Formula; experiment; Method; Formation energy [eV atom⁻¹]
rock-salt InN; InN (P63mc): formation enthalpy -4.8 kcal/mol (298 K); SevenNet-l3i5 (machine-learned potential); 0.3